* chlorinated monoclinic HfO2(-111), with 2.3 terminal Cl and 6.9 bridging Cl per nm², F atom (bonded to 2 Hf of the surface) of reacted HF (split into F (on Hf) and H (on Cl)), coverage 0.76 per nm²: r²SCAN+rVV10 (remark: other products may be lower) d$_{min}$(F_ads–Hf_surf) 2.10 Å, distance from F to the farthest surface Hf atom bonded to it 2.20 Å, Δz above the uppermost heavy atom of the adsorbate-free surface -1.2 Å
* SiO$_{2}$(101) (α-cristobalite, single SiOH: 4.9 nm⁻²), C atom (in C8H21N2Sn; bonded to 3 C and Sn) of the adsorbed product of the step O-H* + Sn(tBu)(NMe2)3 → O-Sn(tBu)(NMe2)2* + HNMe2, adsorbate coverage of 0.61 per nm²: r²SCAN on r²SCAN+rVV10 geometries (remark: the product may have lower forms) ground-state Bader charge of C -0.25 e, final-state Bader charge of C, including the core-hole charge -1.12 e, gain in QTAIM electron population of the adsorbate due to the core hole (exaggerates the charge transfer) 0.11